DFT results

| Crystal | Space group | Case | Method | N(E) within ~0.4 eV of E_F [states/eV per atom] |
|---|---|---|---|---|
| monoclinic Pt5Ag6 | C2/m | - | r²SCAN | 0.469 |
| rhombohedral ordered CdS0.8Se0.2 | R-3m | - | GGA-PBEsol | 0.175 |
| Nb2Pd9Bi | P4/mmm | Sc substituting for Nb, 1 in 4 | r2SCAN+SOC | 0.493 |
| orthorhombic IrGe | Pnma | - | LDA | 0.517 |